Crystal  Space group  System  Method  Result
Cu₃PSe₃S  Cm  -  an optimally tuned hybrid (PBE-based, with a spin-orbit correction)  theoretical optimally tuned hybrid-functional separation between the lowest direct gap and the fundamental gap 0.11 eV
Ag3ZnIn  P21/m  (10-1) surface  r²SCAN  work function Φ 4.2 eV
BiMgO₃  R3  -  Boltzmann equation in r2SCAN  relative coherence contribution to the lattice thermal conductivity at room temperature (BTE, r2SCAN) 12.00 %; highest-to-lowest directional ratio of lattice thermal conductivity κl at room temperature obtained by solving the BTE with r2SCAN force constants 1.03; lowest directional κL at room temperature (r2SCAN, phonon BTE) 3.49 W m⁻¹ K⁻¹; average phonon broadening relative to mode frequency at room temperature from the BTE with the r2SCAN functional 3.10 %; average lattice thermal conductivity at room temperature (r2SCAN) 3.53 W m⁻¹ K⁻¹
Mg(SH)I  P63mc  -  r²SCAN  bulk modulus K 19 GPa